Computed values

Q: What does optB86b-vdW give for tetragonal titanium iridium copper silicide Ti2Ir3CuSi4 (space group P-4m2) (lattice parameters set to Zr2Ir3CuSi4 values)?
A: The calculated band gap is 0.0 eV.

Q: What does DFT (PBEsol) give for orthorhombic Pt-Ni-Ti-Al compound Pt2Ni3TiAl6 (space group Amm2) (+2.25% axial strain along [100] at fixed cross-section)?
A: The calculated band gap is 0.0 eV.

Q: What does HSEsol give for triclinic lanthanum nickel platinum oxide La4Ni3PtO10 (space group P-1) (-2% equibiaxial strain in (001))?
A: The calculated band gap is 2.7 eV.

Task: estimate the HSE06+D3(BJ) result for monoclinic HfZrPtS3Se3 (space group Cm).
Answer: calculated band gap 1.3 eV

Task: estimate the HSE06 hybrid DFT result for tetragonal cadmium manganese oxide CdMnO3 (space group I4/mcm) (remark: not the ground state).
Answer: calculated band gap 0.7 eV

Q: What does HISS give for tetragonal ordered CoRuGe0.5Si0.5 (space group P4mm) (remark: doubtful: the cell isn't fully relaxed)?
A: The calculated band gap is 0.0 eV.

Task: estimate the r2SCAN0 result for rhombohedral lead zinc telluride Pb2Zn3Te5 (space group R3m) (under 3 GPa pressure).
Answer: calculated band gap 1.4 eV

Task: estimate the HSEsol result for tetragonal Mo-Co compound Mo2Co (space group I4/mcm) (-2.25% axial strain along [110] at fixed cross-section).
Answer: calculated band gap 0.0 eV

Q: What does HSE03 give for LuCu4 (space group I4/m)?
A: The calculated band gap is 0.0 eV.

Task: estimate the mBEEF result for orthorhombic Fe-Co compound FeCo5 (space group Cmmm).
Answer: calculated band gap 0.0 eV

Task: estimate the HSE06 hybrid DFT result for Co4NiPt4Cu (space group Cm) (at 3 GPa).
Answer: calculated band gap 0.0 eV

Task: estimate the HSE12 result for Hf3TiRh4Si4 (space group Cm).
Answer: calculated band gap 0.0 eV